amorphous As<sub>35</sub>Ge<sub>23</sub>Se<sub>42</sub> by r2SCAN+rVV10 (remark: a learned potential made the glass; this method failed its lab check; its conductivities tend to be low) → Allen–Feldman thermal conductivity κ<sub>AF</sub> at T = 600 K 0.159 W m-1 K-1
amorphous Ta<sub>2</sub>O<sub>5</sub>-MgO (43.9 mol% Ta<sub>2</sub>O<sub>5</sub>, balance MgO) by r2SCAN+rVV10 (remark: a learned potential made the glass; this method failed its lab check; its conductivities tend to be low) → Allen–Feldman thermal conductivity κ<sub>AF</sub> at T = 600 K 0.926 W m-1 K-1
amorphous HfO<sub>2</sub>-Y<sub>2</sub>O<sub>3</sub>-Al<sub>2</sub>O<sub>3</sub>-TiO<sub>2</sub> (22.7 mol% Y<sub>2</sub>O<sub>3</sub>, 7.8 mol% TiO<sub>2</sub> and 7.1 mol% Al<sub>2</sub>O<sub>3</sub>, balance HfO<sub>2</sub>) by r2SCAN+rVV10 (remark: a learned potential made the glass; this method failed its lab check; its conductivities tend to be low) → Allen–Feldman thermal conductivity κ<sub>AF</sub> at T = 600 K 0.986 W m-1 K-1
amorphous SrO-Al<sub>2</sub>O<sub>3</sub>-SiO<sub>2</sub> (35.9 mol% SiO<sub>2</sub> and 19.8 mol% Al<sub>2</sub>O<sub>3</sub>, balance SrO) by r2SCAN+rVV10 (remark: a learned potential made the glass; this method failed its lab check; its conductivities tend to be low) → Allen–Feldman thermal conductivity κ<sub>AF</sub> at T = 100 K 0.380 W m-1 K-1, Allen–Feldman thermal conductivity κ<sub>AF</sub> at T = 150 K 0.501 W m-1 K-1, Allen–Feldman thermal conductivity κ<sub>AF</sub> at T = 200 K 0.581 W m-1 K-1, Allen–Feldman thermal conductivity κ<sub>AF</sub> at T = 250 K 0.636 W m-1 K-1, Allen–Feldman thermal conductivity κ<sub>AF</sub> at T = 400 K 0.729 W m-1 K-1, Allen–Feldman thermal conductivity κ<sub>AF</sub> at T = 500 K 0.761 W m-1 K-1
amorphous Sb55Ga11Se18Te16 by r2SCAN+rVV10 (remark: a learned potential made the glass; this method failed its lab check; its conductivities tend to be low) → Allen–Feldman thermal conductivity κ<sub>AF</sub> at T = 600 K 0.154 W m-1 K-1
amorphous Ge<sub>44</sub>Se<sub>13</sub>Si<sub>23</sub>Te<sub>20</sub> by r2SCAN+rVV10 (remark: a learned potential made the glass; this method failed its lab check; its conductivities tend to be low) → Allen–Feldman thermal conductivity κ<sub>AF</sub> at T = 100 K 0.185 W m-1 K-1, Allen–Feldman thermal conductivity κ<sub>AF</sub> at T = 150 K 0.200 W m-1 K-1, Allen–Feldman thermal conductivity κ<sub>AF</sub> at T = 200 K 0.206 W m-1 K-1, Allen–Feldman thermal conductivity κ<sub>AF</sub> at T = 250 K 0.210 W m-1 K-1, Allen–Feldman thermal conductivity κ<sub>AF</sub> at T = 400 K 0.214 W m-1 K-1, Allen–Feldman thermal conductivity κ<sub>AF</sub> at T = 500 K 0.215 W m-1 K-1
amorphous Hf<sub>0.71</sub>Ti<sub>0.29</sub>O<sub>2</sub> by r2SCAN+rVV10 (remark: a learned potential made the glass; this method failed its lab check; its conductivities tend to be low) → Allen–Feldman thermal conductivity κ<sub>AF</sub> at T = 600 K 1.03 W m-1 K-1
amorphous HfO<sub>2</sub>-Ta<sub>2</sub>O<sub>5</sub>-SiO<sub>2</sub> (30.3 mol% SiO<sub>2</sub> and 21.2 mol% Ta<sub>2</sub>O<sub>5</sub>, balance HfO<sub>2</sub>) by r2SCAN+rVV10 (remark: a learned potential made the glass; this method failed its lab check; its conductivities tend to be low) → Allen–Feldman thermal conductivity κ<sub>AF</sub> at T = 100 K 0.338 W m-1 K-1, Allen–Feldman thermal conductivity κ<sub>AF</sub> at T = 150 K 0.456 W m-1 K-1, Allen–Feldman thermal conductivity κ<sub>AF</sub> at T = 200 K 0.545 W m-1 K-1, Allen–Feldman thermal conductivity κ<sub>AF</sub> at T = 250 K 0.612 W m-1 K-1, Allen–Feldman thermal conductivity κ<sub>AF</sub> at T = 400 K 0.730 W m-1 K-1, Allen–Feldman thermal conductivity κ<sub>AF</sub> at T = 500 K 0.770 W m-1 K-1
amorphous Hf<sub>0.78</sub>Si<sub>0.22</sub>O<sub>x</sub>N<sub>y</sub> (N/(N+O) = 0.5) by r2SCAN+rVV10 (remark: a learned potential made the glass; this method failed its lab check; its conductivities tend to be low) → Allen–Feldman thermal conductivity κ<sub>AF</sub> at T = 100 K 0.352 W m-1 K-1, Allen–Feldman thermal conductivity κ<sub>AF</sub> at T = 150 K 0.478 W m-1 K-1, Allen–Feldman thermal conductivity κ<sub>AF</sub> at T = 200 K 0.579 W m-1 K-1, Allen–Feldman thermal conductivity κ<sub>AF</sub> at T = 250 K 0.655 W m-1 K-1, Allen–Feldman thermal conductivity κ<sub>AF</sub> at T = 400 K 0.788 W m-1 K-1, Allen–Feldman thermal conductivity κ<sub>AF</sub> at T = 500 K 0.832 W m-1 K-1
amorphous Sc<sub>0.5</sub>Y<sub>0.5</sub>O<sub>1.5</sub> by r2SCAN+rVV10 (remark: a learned potential made the glass; this method failed its lab check; its conductivities tend to be low) → Allen–Feldman thermal conductivity κ<sub>AF</sub> at T = 600 K 1.17 W m-1 K-1
amorphous S<sub>58</sub>Si<sub>42</sub> by r2SCAN+rVV10 (remark: a learned potential made the glass; this method failed its lab check; its conductivities tend to be low) → Allen–Feldman thermal conductivity κ<sub>AF</sub> at T = 600 K 0.294 W m-1 K-1
amorphous Hf<sub>0.71</sub>Al<sub>0.19</sub>Zr<sub>0.1</sub>O<sub>x</sub>N<sub>y</sub> (N/(N+O) = 0.26) by r2SCAN+rVV10 (remark: a learned potential made the glass; this method failed its lab check; its conductivities tend to be low) → Allen–Feldman thermal conductivity κ<sub>AF</sub> at T = 100 K 0.397 W m-1 K-1, Allen–Feldman thermal conductivity κ<sub>AF</sub> at T = 150 K 0.549 W m-1 K-1, Allen–Feldman thermal conductivity κ<sub>AF</sub> at T = 200 K 0.669 W m-1 K-1, Allen–Feldman thermal conductivity κ<sub>AF</sub> at T = 250 K 0.759 W m-1 K-1, Allen–Feldman thermal conductivity κ<sub>AF</sub> at T = 400 K 0.911 W m-1 K-1, Allen–Feldman thermal conductivity κ<sub>AF</sub> at T = 500 K 0.959 W m-1 K-1
amorphous Si<sub>0.66</sub>C<sub>0.08</sub>N<sub>0.26</sub> (ρ = 2.588 g/cm³) by r2SCAN+rVV10 (remark: a learned potential made the glass; this method failed its lab check; its conductivities tend to be low) → Allen–Feldman thermal conductivity κ<sub>AF</sub> at T = 600 K 1.01 W m-1 K-1
amorphous Zr59Hf41 oxide by r2SCAN+rVV10 (remark: a learned potential made the glass; this method failed its lab check; its conductivities tend to be low) → Allen–Feldman thermal conductivity κ<sub>AF</sub> at T = 600 K 1.11 W m-1 K-1
amorphous Ti63Hf37 oxide by r2SCAN+rVV10 (remark: a learned potential made the glass; this method failed its lab check; its conductivities tend to be low) → Allen–Feldman thermal conductivity κ<sub>AF</sub> at T = 100 K 0.422 W m-1 K-1, Allen–Feldman thermal conductivity κ<sub>AF</sub> at T = 150 K 0.619 W m-1 K-1, Allen–Feldman thermal conductivity κ<sub>AF</sub> at T = 200 K 0.771 W m-1 K-1, Allen–Feldman thermal conductivity κ<sub>AF</sub> at T = 250 K 0.883 W m-1 K-1, Allen–Feldman thermal conductivity κ<sub>AF</sub> at T = 400 K 1.07 W m-1 K-1, Allen–Feldman thermal conductivity κ<sub>AF</sub> at T = 500 K 1.13 W m-1 K-1
amorphous Al<sub>0.6</sub>La<sub>0.4</sub>O<sub>1.5</sub> by r2SCAN+rVV10 (remark: a learned potential made the glass; this method failed its lab check; its conductivities tend to be low) → Allen–Feldman thermal conductivity κ<sub>AF</sub> at T = 100 K 0.393 W m-1 K-1, Allen–Feldman thermal conductivity κ<sub>AF</sub> at T = 150 K 0.561 W m-1 K-1, Allen–Feldman thermal conductivity κ<sub>AF</sub> at T = 200 K 0.684 W m-1 K-1, Allen–Feldman thermal conductivity κ<sub>AF</sub> at T = 250 K 0.771 W m-1 K-1, Allen–Feldman thermal conductivity κ<sub>AF</sub> at T = 400 K 0.913 W m-1 K-1, Allen–Feldman thermal conductivity κ<sub>AF</sub> at T = 500 K 0.958 W m-1 K-1
amorphous Si<sub>0.86</sub>C<sub>0.14</sub> (ρ = 2.503 g/cm³) by r2SCAN+rVV10 (remark: a learned potential made the glass; this method failed its lab check; its conductivities tend to be low) → Allen–Feldman thermal conductivity κ<sub>AF</sub> at T = 600 K 0.823 W m-1 K-1
amorphous TiO<sub>2</sub>-Nb<sub>2</sub>O<sub>5</sub>-Sc<sub>2</sub>O<sub>3</sub>-ZrO<sub>2</sub> (13.8 mol% Nb<sub>2</sub>O<sub>5</sub>, 6 mol% Sc<sub>2</sub>O<sub>3</sub> and 6 mol% ZrO<sub>2</sub>, balance TiO<sub>2</sub>) by r2SCAN+rVV10 (remark: a learned potential made the glass; this method failed its lab check; its conductivities tend to be low) → Allen–Feldman thermal conductivity κ<sub>AF</sub> at T = 100 K 0.508 W m-1 K-1, Allen–Feldman thermal conductivity κ<sub>AF</sub> at T = 150 K 0.739 W m-1 K-1, Allen–Feldman thermal conductivity κ<sub>AF</sub> at T = 200 K 0.906 W m-1 K-1, Allen–Feldman thermal conductivity κ<sub>AF</sub> at T = 250 K 1.02 W m-1 K-1, Allen–Feldman thermal conductivity κ<sub>AF</sub> at T = 400 K 1.22 W m-1 K-1, Allen–Feldman thermal conductivity κ<sub>AF</sub> at T = 500 K 1.28 W m-1 K-1
amorphous In<sub>0.78</sub>Al<sub>0.13</sub>Si<sub>0.09</sub>O<sub>1.545</sub> by r2SCAN+rVV10 (remark: a learned potential made the glass; this method failed its lab check; its conductivities tend to be low) → Allen–Feldman thermal conductivity κ<sub>AF</sub> at T = 600 K 0.817 W m-1 K-1
amorphous In<sub>0.57</sub>Ga<sub>0.33</sub>Zn<sub>0.1</sub>O<sub>1.45</sub> by r2SCAN+rVV10 (remark: a learned potential made the glass; this method failed its lab check; its conductivities tend to be low) → Allen–Feldman thermal conductivity κ<sub>AF</sub> at T = 600 K 0.864 W m-1 K-1
amorphous Al<sub>2</sub>O<sub>3</sub>-Y<sub>2</sub>O<sub>3</sub>-TiO<sub>2</sub> (19.8 mol% TiO<sub>2</sub> and 13.5 mol% Y<sub>2</sub>O<sub>3</sub>, balance Al<sub>2</sub>O<sub>3</sub>) by r2SCAN+rVV10 (remark: a learned potential made the glass; this method failed its lab check; its conductivities tend to be low) → Allen–Feldman thermal conductivity κ<sub>AF</sub> at T = 100 K 0.507 W m-1 K-1, Allen–Feldman thermal conductivity κ<sub>AF</sub> at T = 150 K 0.786 W m-1 K-1, Allen–Feldman thermal conductivity κ<sub>AF</sub> at T = 200 K 1.00 W m-1 K-1, Allen–Feldman thermal conductivity κ<sub>AF</sub> at T = 250 K 1.16 W m-1 K-1, Allen–Feldman thermal conductivity κ<sub>AF</sub> at T = 400 K 1.43 W m-1 K-1, Allen–Feldman thermal conductivity κ<sub>AF</sub> at T = 500 K 1.51 W m-1 K-1
amorphous Si84Sr16 oxynitride with 74% N by r2SCAN+rVV10 (remark: a learned potential made the glass; this method failed its lab check; its conductivities tend to be low) → Allen–Feldman thermal conductivity κ<sub>AF</sub> at T = 600 K 1.18 W m-1 K-1
amorphous Ta<sub>2</sub>O<sub>5</sub>-ZrO<sub>2</sub>-SiO<sub>2</sub> (42.9 mol% Ta<sub>2</sub>O<sub>5</sub> and 11.4 mol% SiO<sub>2</sub>, balance ZrO<sub>2</sub>) by r2SCAN+rVV10 (remark: a learned potential made the glass; this method failed its lab check; its conductivities tend to be low) → Allen–Feldman thermal conductivity κ<sub>AF</sub> at T = 600 K 0.856 W m-1 K-1
amorphous In<sub>2</sub>O<sub>3</sub>-SiO<sub>2</sub>-SnO<sub>2</sub> (28.6 mol% SiO<sub>2</sub> and 12.7 mol% SnO<sub>2</sub>, balance In<sub>2</sub>O<sub>3</sub>) by r2SCAN+rVV10 (remark: a learned potential made the glass; this method failed its lab check; its conductivities tend to be low) → Allen–Feldman thermal conductivity κ<sub>AF</sub> at T = 600 K 0.793 W m-1 K-1
amorphous Al46K25Si16Sr13 oxide by r2SCAN+rVV10 (remark: a learned potential made the glass; this method failed its lab check; its conductivities tend to be low) → Allen–Feldman thermal conductivity κ<sub>AF</sub> at T = 600 K 0.808 W m-1 K-1
amorphous Ta75Ti14Hf11 oxide by r2SCAN+rVV10 (remark: a learned potential made the glass; this method failed its lab check; its conductivities tend to be low) → Allen–Feldman thermal conductivity κ<sub>AF</sub> at T = 100 K 0.370 W m-1 K-1, Allen–Feldman thermal conductivity κ<sub>AF</sub> at T = 150 K 0.503 W m-1 K-1, Allen–Feldman thermal conductivity κ<sub>AF</sub> at T = 200 K 0.602 W m-1 K-1, Allen–Feldman thermal conductivity κ<sub>AF</sub> at T = 250 K 0.676 W m-1 K-1, Allen–Feldman thermal conductivity κ<sub>AF</sub> at T = 400 K 0.802 W m-1 K-1, Allen–Feldman thermal conductivity κ<sub>AF</sub> at T = 500 K 0.844 W m-1 K-1
amorphous Ge<sub>20</sub>Se<sub>22</sub>Te<sub>58</sub> by r2SCAN+rVV10 (remark: a learned potential made the glass; this method failed its lab check; its conductivities tend to be low) → Allen–Feldman thermal conductivity κ<sub>AF</sub> at T = 600 K 0.124 W m-1 K-1
amorphous In<sub>0.76</sub>Zn<sub>0.18</sub>Hf<sub>0.06</sub>O<sub>1.44</sub> by r2SCAN+rVV10 (remark: a learned potential made the glass; this method failed its lab check; its conductivities tend to be low) → Allen–Feldman thermal conductivity κ<sub>AF</sub> at T = 600 K 0.916 W m-1 K-1
amorphous Ge<sub>21</sub>Se<sub>68</sub>Te<sub>11</sub> by r2SCAN+rVV10 (remark: a learned potential made the glass; this method failed its lab check; its conductivities tend to be low) → Allen–Feldman thermal conductivity κ<sub>AF</sub> at T = 100 K 0.123 W m-1 K-1, Allen–Feldman thermal conductivity κ<sub>AF</sub> at T = 150 K 0.129 W m-1 K-1, Allen–Feldman thermal conductivity κ<sub>AF</sub> at T = 200 K 0.132 W m-1 K-1, Allen–Feldman thermal conductivity κ<sub>AF</sub> at T = 250 K 0.134 W m-1 K-1, Allen–Feldman thermal conductivity κ<sub>AF</sub> at T = 400 K 0.136 W m-1 K-1, Allen–Feldman thermal conductivity κ<sub>AF</sub> at T = 500 K 0.136 W m-1 K-1
amorphous Sb<sub>5</sub>Se<sub>87</sub>Te<sub>8</sub> by r2SCAN+rVV10 (remark: a learned potential made the glass; this method failed its lab check; its conductivities tend to be low) → Allen–Feldman thermal conductivity κ<sub>AF</sub> at T = 100 K 0.125 W m-1 K-1, Allen–Feldman thermal conductivity κ<sub>AF</sub> at T = 150 K 0.129 W m-1 K-1, Allen–Feldman thermal conductivity κ<sub>AF</sub> at T = 200 K 0.131 W m-1 K-1, Allen–Feldman thermal conductivity κ<sub>AF</sub> at T = 250 K 0.132 W m-1 K-1, Allen–Feldman thermal conductivity κ<sub>AF</sub> at T = 400 K 0.133 W m-1 K-1, Allen–Feldman thermal conductivity κ<sub>AF</sub> at T = 500 K 0.134 W m-1 K-1
amorphous Bi<sub>2</sub>O<sub>3</sub>-PbO (40.8 mol% Bi<sub>2</sub>O<sub>3</sub>, balance PbO) by r2SCAN+rVV10 (remark: a learned potential made the glass; this method failed its lab check; its conductivities tend to be low) → Allen–Feldman thermal conductivity κ<sub>AF</sub> at T = 100 K 0.213 W m-1 K-1, Allen–Feldman thermal conductivity κ<sub>AF</sub> at T = 150 K 0.275 W m-1 K-1, Allen–Feldman thermal conductivity κ<sub>AF</sub> at T = 200 K 0.319 W m-1 K-1, Allen–Feldman thermal conductivity κ<sub>AF</sub> at T = 250 K 0.348 W m-1 K-1, Allen–Feldman thermal conductivity κ<sub>AF</sub> at T = 400 K 0.392 W m-1 K-1, Allen–Feldman thermal conductivity κ<sub>AF</sub> at T = 500 K 0.405 W m-1 K-1
amorphous SiO<sub>x</sub>N<sub>y</sub> (N/(N+O) = 0.77) by r2SCAN+rVV10 (remark: a learned potential made the glass; this method failed its lab check; its conductivities tend to be low) → Allen–Feldman thermal conductivity κ<sub>AF</sub> at T = 100 K 0.484 W m-1 K-1, Allen–Feldman thermal conductivity κ<sub>AF</sub> at T = 150 K 0.792 W m-1 K-1, Allen–Feldman thermal conductivity κ<sub>AF</sub> at T = 200 K 1.03 W m-1 K-1, Allen–Feldman thermal conductivity κ<sub>AF</sub> at T = 250 K 1.22 W m-1 K-1, Allen–Feldman thermal conductivity κ<sub>AF</sub> at T = 400 K 1.54 W m-1 K-1, Allen–Feldman thermal conductivity κ<sub>AF</sub> at T = 500 K 1.66 W m-1 K-1